Task: estimate the HISS result for Ba₂SnBi₂ (0 0 1) in Immm, no. 71 (5.1 Å thick film) (remark: doubtful: it includes the strain energy of another functional's geometry).
Answer: surface formation energy 0.71 J/m^2

Task: estimate the DFT (PBEsol) result for Ag₃Ga₂ in R3̄, no. 148.
Answer: V/N 17.1 A^3/atom

Task: estimate the DFT (PBEsol) result for a film, in (010) orientation, of Y₂IrGe (thickness ≈ 8 Å, indices referred to the ordered cell).
Answer: unit-cell edge length a 5.735 angstrom, b 7.908 angstrom, average nearest-neighbour interatomic distance 2.657 angstrom and vertical distance between the top and bottom atoms 6.349 angstrom

Task: estimate the r2SCAN-L result for a neutral P antisite on the Pt site (P_Pt) in BaPt₂P₂ in I4/mmm, no. 139 (25-atom supercell, elemental reference states) (remark: doubtful: it includes the strain energy of another functional's geometry).
Answer: E_form 0.47 eV

Task: estimate the DFT (PBEsol) result for Sb at the Te position (Sb_Te) in CsAuCdTe₂ in C2/m, no. 12 (sublattice concentration 1/12).
Answer: unit-cell edge length a 6.969 angstrom, b 14.20 angstrom, lattice parameter c 7.087 angstrom, average nearest-neighbor distance at the 3-coordinate dopant site 2.729 angstrom and relative change in volume per atom -0.677 %

Q: What does optB86b-vdW give for the (010) surface of GaAl2P2Sb in Cm (8.0 Å film)?
A: The EA is 4.29 eV.

Task: estimate the DFT (r2SCAN) result for K substituting for La in La2FeIn8 in P4/mmm (1 in 8) (remark: not the ground state; doubtful).
Answer: M_tot per cell 9.358 μ_B

Task: estimate the hybrid DFT (HSE06) result for TiSi₃TaC₅ in P3m1, no. 156.
Answer: electronic density of states near the Fermi level (within about 0.4 eV) 0.169 states/eV per atom